DFT results

Compound & System & Method & Remark & log10 uptake rate on Ru(0001) minus log10 uptake rate on SiOCH at 150 °C & log10 uptake rate on Ru(0001) minus log10 uptake rate on SiOCH at 250 °C & log10 uptake rate on Ru(0001) minus log10 uptake rate on SiOCH at 350 °C \\
\hline
clean Ru(0001) vs. methylated amorphous SiO$_{2}$ as a proxy for SiOCH, with Si-CH$_{3}$ and OH densities of 2.8 and 1.4 nm⁻² & initial uptake of bis(2,4-dimethylpentadienyl)ruthenium after the inhibitor bis(dimethylamino)dimethylsilane (100 Pa; a layer with a one-molecule gap in each cell wherever it stays, which leaves SiOCH with none), precursor partial pressure 10 Pa & transition-state theory on r2SCAN+rVV10 (no better than guessing on published processes) & this method missed its lab check on sticking probabilities; first steps on ideal surfaces, not a film's selectivity; one patch of a glass that a learned potential made; the slab may have a lower form; this approach missed its lab check on selectivity; uptake on Ru(0001) may be too high; uptake on SiOCH may be too low & 10.8 & 9.5 & 8.7 \\